DFT results

HSE06 predicts that a tellurium atom occupying an oxygen lattice site (TeO) in zinc(II) oxide (charge +1, spin 1/2, about C1 symmetry, nucleus: Te with 4 Zn at 2.51 to 2.64 Å, part of the defect and with the most spin) has a net unpaired spin inside the atomic Voronoi polyhedron of 0.524 electrons, a s-orbital spin population in the atom's PAW sphere of 0.007 electrons and a local p-channel spin population (PAW-sphere projection) of 0.460 electrons. LAK on r2SCAN geometries predicts that an O atom (bonded to 1 In and 2 Ga; to 2 Ga without the defect; 2.67 Å from the defect) at interstitial H (charge -1; as H on metal; nearest metals In at 1.7 Å, Ga at 2.3 Å, Ga at 2.7 Å, Ga at 2.9 Å and Ga at 3.0 Å) in amorphous In-Ga oxide (In:Ga = 1:5) (remark: such values missed their lab check; a learned potential made the glass; usually not the lowest form at this charge; includes a lasting rearrangement of the glass) has a ¹⁷O NMR quadrupolar coupling parameter C_Q of 4.94 MHz. harmonic transition-state theory on RPBE//rev-vdW-DF2 gives the reaction Ti(N(CH3)2)2Cl* → Ti(N(CH3)2)Cl* + N(CH3)2* on Si/Ti-terminated C54-TiSi2(131) (axes a < b < c) a log10 kf(200 °C) in s⁻¹ of 2.2, a log10 kf(300 °C) in s⁻¹ of 4.1, a log10 kf(400 °C) in s⁻¹ of 5.5 and a 300 °C reverse rate constant per site at unit coverages, log10(k/s⁻¹) of 1.4. transition-state theory on HSE06-D3(BJ)//r2SCAN+rVV10 gives the reaction ZnEt2 → ZnEt* + Et* (dissociative adsorption) on monoclinic HfO2(-111), bare (1.31 nm² cell) (remark: r2SCAN+rVV10 missed its lab check on barriers; a higher saddle may lie on the way; a lower path may exist) a log_10 k(100 °C) for barrier crossing by the adsorbed reactant (k in s⁻¹) of 3.5, a log_10 k(200 °C) for barrier crossing by the adsorbed reactant (k in s⁻¹) of 5.4, a log_10 k(300 °C) for barrier crossing by the adsorbed reactant (k in s⁻¹) of 6.6 and a log_10 k(400 °C) for barrier crossing by the adsorbed reactant (k in s⁻¹) of 7.5. LAK on r2SCAN geometries predicts that an In atom (bonded to 6 O at 2.08 to 2.39 Å) in amorphous mixed oxide of indium, gallium and zinc in the atomic proportions 1:4:1 (defect-free, quenched sample 8) (remark: such values missed their lab check, which had only other elements; a learned potential made the glass; the sign means little, as η is near 1) has a ¹¹⁵In C_Q of -181 MHz. RPBE//rev-vdW-DF2 gives the reaction SiHCl3* → SiCl3* + H* on Si-terminated TaSi2(10-12) precovered with 7.9 CH3 per nm² (1.53 nm² cell) (remark: the layer has a lower arrangement that the search missed; the surface itself rearranges; the barrier may be too low, as DFT didn't follow the whole path) an apparent activation energy relative to the gas-phase reactant of 1.80 eV. r2SCAN with HSE06 band edges predicts that an argon interstitial defect (Ar_i) in ordered Mg0.5Zn0.5O [#26] (an ordered alloy) (remark: the carriers may be the host's own; a lower state may be missing; the guest may have taken a host atom's site; a further charge may be stable) has an upper limit of the stable charge-state range of 2 e. PBEsol + defect scattering theory predicts that Hf on Si's site near Si on Co's site in cobalt disilicide [#225] (remark: not checked against measurements) has a dρ_0/dc (c → 0) of 16.9 μΩ cm per at.%. r²SCAN predicts that Ru impurity at a Σ19 [1-10](331) symmetric tilt GB in fcc Cu (one solute atom per 1.11 nm²) (remark: only its sign was checked against measurements) has an effect of solute on work of separation, per solute atom, Rice-Wang (positive = cohesion-enhancing, negative = embrittling), ground-state solute site on either fracture surface of 0.17 eV and a change in work of separation per unit area (solute at its most stable site on either fracture surface) of 0.02 J m⁻². LAK on r2SCAN geometries gives a Ga atom (bonded to 4 O; to 5 O without the defect; 2.36 Å from the defect) at an O vacancy (charge +2; the missing O was bonded to 3 Ga; nearest metals Ga at 2.4 Å, Ga at 2.7 Å, Ga at 2.8 Å, Ga at 3.0 Å and Ga at 3.0 Å) in glassy Ga2O3 (remark: such values missed their lab check; a learned potential made the glass) a NQCC C_Q for Ga-71 of -12.8 MHz. PW6B95-D3(BJ)//ωB97X-D3(BJ) gives the initial complex of MoO2F2 with SiH(CH3)3 on the gas-phase ligand-exchange pathway to MoH(O)2F + SiF(CH3)3 (singlet) (remark: not checked against measurements) an enthalpy relative to the separated reactants at 298 K of -21.9 kJ mol⁻¹. r2SCAN ΔSCF gives a defect pair of a sulfur substitutional and a beryllium substitutional (SC–BeC) in cubic diamond (carbon) (charge 0, atom: C with 3 C at 1.51 to 1.52 Å and 1 Be at 1.61 Å, 1.6 Å from the defect) (remark: such values missed their lab check; one k-point can split like atoms by about 0.3 eV) a change in carbon 1s binding energy from its perfect-crystal value of -2.24 eV, an initial-state contribution to the C 1s core-level shift relative to the perfect crystal of -2.21 eV and a screening contribution to the C 1s binding-energy shift with respect to the pristine crystal of -0.03 eV. LAK ΔSCF on r2SCAN geometries gives an O atom (neighbours Ga at 1.83 Å (which has 4 O), Ga at 1.85 Å (4 O), Zn at 2.05 Å (4 O)) in amorphous Ga-Zn oxide (Ga:Zn = 1:1) (defect-free, quenched sample 3) (remark: not checked against measurements; a learned potential made the glass) an O 1s XPS binding energy shift vs. the mean over O atoms in the defect-free film of -0.13 eV. r²SCAN gives a defect pair of a hydrogen interstitial defect and a vacant oxygen site (H_i–Va_O) in zircon-type hafnium orthosilicate (charge -3) (remark: such values missed their lab check) an initial-state O 1s core-level binding energy shift relative to the pristine crystal for an atom 2.3 Å from the defect center of -1.39 eV, an initial-state O 1s core-level binding energy shift relative to the pristine crystal for an atom 2.5 Å from the defect center of -0.96 eV, an initial-state O 1s core-level binding-energy shift relative to the perfect crystal (single atom 2.6 Å from the defect center, lower value of the 2 inequivalent sites at that distance) of -1.49 eV, an initial-state chemical shift of the oxygen 1s binding energy, referenced to the perfect lattice, for the atom with the higher value of 2 distinct kinds lying 2.6 Å from the centre of the defect of -1.01 eV, an initial-state O 1s core-level binding energy shift relative to the pristine crystal for an atom 2.7 Å from the defect center of -1.13 eV and an initial-state O 1s core-level binding-energy shift relative to the perfect crystal (single atom 2.9 Å from the defect center, lower value of the 2 inequivalent sites at that distance) of -1.11 eV. transition-state theory on PBEsol gives an isolated Ti adatom at the A-type step (square microfacet) of Pt(111) (remark: the same calculation in r2SCAN+rVV10 missed its lab check on barriers) a terrace diffusion hop rate per path at 25 °C of 4e+08 s⁻¹, a terrace diffusion hop rate per path at 100 °C of 2.5e+09 s⁻¹, a terrace diffusion hop rate per path at 250 °C of 2.1e+10 s⁻¹ and a terrace diffusion hop rate per path at 400 °C of 6.8e+10 s⁻¹. r²SCAN gives diffusion of the interstitial H along the Σ5 (310)[001] symmetric tilt grain boundary in diamond-cubic Si (charge -1) (remark: not checked against measurements; no finite-size charge correction; a filled level lies in the conduction band, so the defect's own charge may not be the cell's) a barrier height for diffusive migration along [1-30] of 0.88 eV and a migration barrier along the easiest direction, referenced to bulk of 0.11 eV.